Calculated properties

compound & system & functional & remark & position of the 5th of 5 absorption peaks at the O K edge [eV] \\
\hline
a-InGaZnO$_4$ obtained at a quenching rate of 3 K ps⁻¹ & O atom (neighbours Ga at 1.85 Å (which has 4 O), In at 2.09 Å (6 O), In at 2.20 Å (6 O)), pristine structure from quench run 4, 1 eV line broadening, absolute energy scale set by the measured peak of ZnO & r2SCAN with half a core hole & such values missed their lab check; a learned potential made the glass & 545.7 \\